Crystal, System, Functional, Remark, Result
amorphous InGaZnO4, "O atom (bonded to 1 In, 1 Ga and 1 Zn; to 1 In, 2 Ga and 1 Zn without the defect; 2.74 Å from the defect) at an O vacancy (charge +2; the missing O was bonded to 1 Ga and 2 Zn; nearest metals Zn at 2.0 Å, Zn at 2.0 Å, Ga at 2.6 Å, Ga at 2.9 Å and In at 3.7 Å)", r2SCAN, such values missed their lab check; a learned potential made the glass; includes a lasting rearrangement of the glass, quadrupole coupling C_Q of ¹⁷O 4.20 MHz; field-gradient asymmetry η 0.34
H adatom on acetylacetonate-covered Ru(10-15) (1.8 ligands nm⁻²), "1.69 nm² cell, acac: acetylacetonate", rev-vdW-DF2, -, shortest bond from adsorbate H to surface Ru 1.88 Å
a free-standing (110) film of 8 cation layers cut from polar orthorhombic (Pca21) HfO2, "polar axis c, with 3 × (O replaced by NH) on each face per 36 Å² cell", PBEsol on r2SCAN+rVV10 geometries, not checked against measurements, "surface energy (mean of both faces, relative to the crystal and free NH3 and H2O at 0 K) 2.98 J/m2; energy relative to the bulk monoclinic (P21/c) phase and free NH3 and H2O at 0 K 907.9 meV per cation; energy of the crystal that it was cut from relative to the bulk monoclinic (P21/c) phase 60.0 meV per cation; energy change from the bare film (per O replaced by NH, taking up NH3 and giving off H2O, negative if favorable) 0.984 eV"
amorphous SiO2 surface bearing 4.1 OH groups per nm², "reaction [C5H7O2]* + MoF6 → F* + [C5H7O2]MoF5* at a full inhibitor layer of acetylacetone (enol) (bound by Hacac → C5H7O2* + H*; 0.7 per nm²), 10 Pa gas pressure, 1.45 nm² cell", transition-state theory on HSE06-D3(BJ)//r2SCAN+rVV10, "not checked against measurements; a product has no bond to the surface, and might desorb; an unconfirmed saddle; one patch of a glass that a learned potential made; other bonds change too; the product can fall back, so it assumes a further step that takes 1 s; the slab has a lower form; with estimated vibrations", "log10 of the net rate per site in s⁻¹, ignoring competing reactions (250 °C) -4.6; log10 of the net rate per site in s⁻¹, ignoring competing reactions (400 °C) -5.9; log10 of the net rate per site in s⁻¹, ignoring competing reactions (550 °C) -7.0"
"Cu (111), bare", "reaction SiMe3(NEt2) → C7H18NSi* + H* (by C-H scission; SiMe3(NEt2) = (diethylamino)trimethylsilane), 10 Pa gas pressure, 0.88 nm² cell", transition-state theory on rev-vdW-DF2//r2SCAN+rVV10, this method missed its lab check on sticking probabilities, Arrhenius activation energy of the reaction from the adsorbed state (250 °C) 0.53 eV; log10 of the rate constant of the reaction from the adsorbed state in s⁻¹ (250 °C) 7.6; log10 of the reverse rate constant in s⁻¹ (250 °C) 12.5; log10 of the reaction probability per collision (250 °C) -4.1
α-SnO, gold on the tin site (Au_Sn), DD-RSH-CAM, "an unsure finite-size correction; spin-orbit coupling matters here, and is left out; less sure for a partly filled d or f shell; a charge may not be stable; the host's gap may be too wide; a less sure level; this method missed its lab check", transition level above valence band (-1/-2) 0.49 eV; transition level below conduction band (-1/-2) 0.01 eV
clean Si(001)-(2×1) apart from the reaction site, "reaction GaCH3* → Ga* + CH3* (decomposition of an adsorbed fragment; the group's CH3 moves to a surface Si atom that is two bonds from its site) bridging the two atoms of one dimer (Si and Si), lateral cell area of 2.36 nm²", r2SCAN+rVV10, the surface rearranged as it relaxed, C-Si distance at the transition state (a bond that the reaction forms) 2.56 Å; Ga-C distance at the transition state (a bond that the reaction breaks) 2.10 Å; lower bound on the transition state's imaginary frequency 242 cm-1